Simulation summary

binary-encounter-Bethe (BEB) theory on G0W0 levels//ωB97X-D3(BJ) predicts that gaseous Ga(OEt)2 (name: diethoxogallium) (remark: not checked against measurements) has a total ionisation cross section σ_ion for 70 eV electrons of 18.4 Å², a total ionisation cross section σ_ion for 100 eV electrons of 18.2 Å², a total ionisation cross section σ_ion for 200 eV electrons of 15.0 Å², a total ionisation cross section σ_ion for 500 eV electrons of 9.20 Å² and a total ionisation cross section σ_ion for 1000 eV electrons of 5.72 Å².
binary-encounter-Bethe (BEB) theory on G0W0 levels//ωB97X-D3(BJ) predicts that gaseous AsMe2(OiPr) (name: isopropoxydimethylarsine) (remark: not checked against measurements) has a total ionisation cross section σ_ion for 70 eV electrons of 21.2 Å², a total ionisation cross section σ_ion for 100 eV electrons of 20.5 Å², a total ionisation cross section σ_ion for 200 eV electrons of 16.1 Å², a total ionisation cross section σ_ion for 500 eV electrons of 9.35 Å² and a total ionisation cross section σ_ion for 1000 eV electrons of 5.64 Å².
binary-encounter-Bethe (BEB) theory on G0W0 levels//ωB97X-D3(BJ) gives gaseous SnH(OH)2 (name: hydridodihydroxotin) (remark: not checked against measurements) a total ionisation cross section σ_ion for 70 eV electrons of 8.42 Å², a total ionisation cross section σ_ion for 100 eV electrons of 8.26 Å², a total ionisation cross section σ_ion for 200 eV electrons of 6.67 Å², a total ionisation cross section σ_ion for 500 eV electrons of 3.97 Å² and a total ionisation cross section σ_ion for 1000 eV electrons of 2.42 Å².
binary-encounter-Bethe (BEB) theory on G0W0 levels//ωB97X-D3(BJ) predicts that gaseous TiCl3(hmds) (name: (bis(trimethylsilyl)amido)trichlorotitanium) (remark: not checked against measurements) has a total ionisation cross section σ_ion for 70 eV electrons of 41.4 Å², a total ionisation cross section σ_ion for 100 eV electrons of 39.8 Å², a total ionisation cross section σ_ion for 200 eV electrons of 30.9 Å², a total ionisation cross section σ_ion for 500 eV electrons of 17.8 Å² and a total ionisation cross section σ_ion for 1000 eV electrons of 10.7 Å².
binary-encounter-Bethe (BEB) theory on G0W0 levels//ωB97X-D3(BJ) predicts that gaseous ZrPhCl3 (name: trichloro(phenyl)zirconium) (remark: not checked against measurements) has a total ionisation cross section σ_ion for 70 eV electrons of 28.3 Å², a total ionisation cross section σ_ion for 100 eV electrons of 27.2 Å², a total ionisation cross section σ_ion for 200 eV electrons of 21.2 Å², a total ionisation cross section σ_ion for 500 eV electrons of 12.3 Å² and a total ionisation cross section σ_ion for 1000 eV electrons of 7.38 Å².
binary-encounter-Bethe (BEB) theory on G0W0 levels//ωB97X-D3(BJ) gives gaseous InMe2Ph (name: dimethyl(phenyl)indium) (remark: not checked against measurements) a total ionisation cross section σ_ion for 70 eV electrons of 25.7 Å², a total ionisation cross section σ_ion for 100 eV electrons of 24.8 Å², a total ionisation cross section σ_ion for 200 eV electrons of 19.6 Å², a total ionisation cross section σ_ion for 500 eV electrons of 11.6 Å² and a total ionisation cross section σ_ion for 1000 eV electrons of 7.05 Å².
binary-encounter-Bethe (BEB) theory on G0W0 levels//ωB97X-D3(BJ) gives gaseous AgO (name: silver monoxide) (remark: not checked against measurements) a total ionisation cross section σ_ion for 70 eV electrons of 7.63 Å², a total ionisation cross section σ_ion for 100 eV electrons of 7.71 Å², a total ionisation cross section σ_ion for 200 eV electrons of 6.62 Å², a total ionisation cross section σ_ion for 500 eV electrons of 4.19 Å² and a total ionisation cross section σ_ion for 1000 eV electrons of 2.62 Å².
binary-encounter-Bethe (BEB) theory on G0W0 levels//ωB97X-D3(BJ) predicts that gaseous BBr2 (name: boron dibromide) (remark: not checked against measurements) has a total ionisation cross section σ_ion for 70 eV electrons of 10.2 Å², a total ionisation cross section σ_ion for 100 eV electrons of 9.55 Å², a total ionisation cross section σ_ion for 200 eV electrons of 7.11 Å², a total ionisation cross section σ_ion for 500 eV electrons of 3.97 Å² and a total ionisation cross section σ_ion for 1000 eV electrons of 2.36 Å².
binary-encounter-Bethe (BEB) theory on G0W0 levels//ωB97X-D3(BJ) gives gaseous Ti(iPr)Cl3 (name: trichloro(isopropyl)titanium) (remark: not checked against measurements) a total ionisation cross section σ_ion for 70 eV electrons of 22.4 Å², a total ionisation cross section σ_ion for 100 eV electrons of 21.7 Å², a total ionisation cross section σ_ion for 200 eV electrons of 17.0 Å², a total ionisation cross section σ_ion for 500 eV electrons of 9.84 Å² and a total ionisation cross section σ_ion for 1000 eV electrons of 5.94 Å².
binary-encounter-Bethe (BEB) theory on G0W0 levels//ωB97X-D3(BJ) gives gaseous MgCpPh (name: (cyclopentadienyl)(phenyl)magnesium) (remark: not checked against measurements) a total ionisation cross section σ_ion for 70 eV electrons of 29.5 Å², a total ionisation cross section σ_ion for 100 eV electrons of 28.2 Å², a total ionisation cross section σ_ion for 200 eV electrons of 21.8 Å², a total ionisation cross section σ_ion for 500 eV electrons of 12.6 Å² and a total ionisation cross section σ_ion for 1000 eV electrons of 7.58 Å².
binary-encounter-Bethe (BEB) theory on G0W0 levels//ωB97X-D3(BJ) predicts that gaseous AlMe(NMe2)2 (name: bis(dimethylamido)(methyl)aluminium) (remark: not checked against measurements) has a total ionisation cross section σ_ion for 70 eV electrons of 23.8 Å², a total ionisation cross section σ_ion for 100 eV electrons of 23.0 Å², a total ionisation cross section σ_ion for 200 eV electrons of 18.0 Å², a total ionisation cross section σ_ion for 500 eV electrons of 10.4 Å² and a total ionisation cross section σ_ion for 1000 eV electrons of 6.27 Å².
binary-encounter-Bethe (BEB) theory on G0W0 levels//ωB97X-D3(BJ) gives gaseous HfCl4(PMe3) (name: tetrachloro(trimethylphosphine)hafnium) (remark: not checked against measurements) a total ionisation cross section σ_ion for 70 eV electrons of 31.0 Å², a total ionisation cross section σ_ion for 100 eV electrons of 29.6 Å², a total ionisation cross section σ_ion for 200 eV electrons of 22.8 Å², a total ionisation cross section σ_ion for 500 eV electrons of 13.1 Å² and a total ionisation cross section σ_ion for 1000 eV electrons of 7.83 Å².
binary-encounter-Bethe (BEB) theory on G0W0 levels//ωB97X-D3(BJ) predicts that gaseous InF(OH) (name: fluoro(hydroxo)indium) (remark: not checked against measurements) has a total ionisation cross section σ_ion for 70 eV electrons of 7.36 Å², a total ionisation cross section σ_ion for 100 eV electrons of 7.61 Å², a total ionisation cross section σ_ion for 200 eV electrons of 6.73 Å², a total ionisation cross section σ_ion for 500 eV electrons of 4.37 Å² and a total ionisation cross section σ_ion for 1000 eV electrons of 2.77 Å².
binary-encounter-Bethe (BEB) theory on G0W0 levels//ωB97X-D3(BJ) predicts that gaseous MoCl2(OMe) (name: dichloro(methoxo)molybdenum) (remark: not checked against measurements) has a total ionisation cross section σ_ion for 70 eV electrons of 16.9 Å², a total ionisation cross section σ_ion for 100 eV electrons of 16.4 Å², a total ionisation cross section σ_ion for 200 eV electrons of 13.0 Å², a total ionisation cross section σ_ion for 500 eV electrons of 7.64 Å² and a total ionisation cross section σ_ion for 1000 eV electrons of 4.63 Å².
binary-encounter-Bethe (BEB) theory on G0W0 levels//ωB97X-D3(BJ) gives gaseous GaMe2(NEtMe) (name: (ethylmethylamido)dimethylgallium) (remark: not checked against measurements) a total ionisation cross section σ_ion for 70 eV electrons of 21.4 Å², a total ionisation cross section σ_ion for 100 eV electrons of 20.8 Å², a total ionisation cross section σ_ion for 200 eV electrons of 16.6 Å², a total ionisation cross section σ_ion for 500 eV electrons of 9.95 Å² and a total ionisation cross section σ_ion for 1000 eV electrons of 6.12 Å².
binary-encounter-Bethe (BEB) theory on G0W0 levels//ωB97X-D3(BJ) gives gaseous InCl2(NiPr2) (name: dichloro(diisopropylamido)indium) (remark: not checked against measurements) a total ionisation cross section σ_ion for 70 eV electrons of 30.4 Å², a total ionisation cross section σ_ion for 100 eV electrons of 29.6 Å², a total ionisation cross section σ_ion for 200 eV electrons of 23.5 Å², a total ionisation cross section σ_ion for 500 eV electrons of 13.8 Å² and a total ionisation cross section σ_ion for 1000 eV electrons of 8.42 Å².
binary-encounter-Bethe (BEB) theory on G0W0 levels//ωB97X-D3(BJ) gives gaseous TiI2 (name: titanium diiodide) (remark: not checked against measurements) a total ionisation cross section σ_ion for 70 eV electrons of 14.9 Å², a total ionisation cross section σ_ion for 100 eV electrons of 13.7 Å², a total ionisation cross section σ_ion for 200 eV electrons of 10.1 Å², a total ionisation cross section σ_ion for 500 eV electrons of 5.66 Å² and a total ionisation cross section σ_ion for 1000 eV electrons of 3.37 Å².
binary-encounter-Bethe (BEB) theory on G0W0 levels//ωB97X-D3(BJ) gives gaseous SiH(NCO) (name: hydrido(isocyanato)silicon) (remark: not checked against measurements) a total ionisation cross section σ_ion for 70 eV electrons of 8.40 Å², a total ionisation cross section σ_ion for 100 eV electrons of 8.19 Å², a total ionisation cross section σ_ion for 200 eV electrons of 6.56 Å², a total ionisation cross section σ_ion for 500 eV electrons of 3.88 Å² and a total ionisation cross section σ_ion for 1000 eV electrons of 2.37 Å².
binary-encounter-Bethe (BEB) theory on G0W0 levels//ωB97X-D3(BJ) gives gaseous AsMe2(NCO) (name: (isocyanato)dimethylarsine) (remark: not checked against measurements) a total ionisation cross section σ_ion for 70 eV electrons of 14.7 Å², a total ionisation cross section σ_ion for 100 eV electrons of 14.4 Å², a total ionisation cross section σ_ion for 200 eV electrons of 11.5 Å², a total ionisation cross section σ_ion for 500 eV electrons of 6.77 Å² and a total ionisation cross section σ_ion for 1000 eV electrons of 4.11 Å².